When Pd3In in Pm-3m (+0.8% uniaxial strain along [110]) is calculated with SevenNet-0 (machine-learned potential), the E_strain is 0.326 meV/atom and the tension-positive uniaxial stress is 0.773 GPa.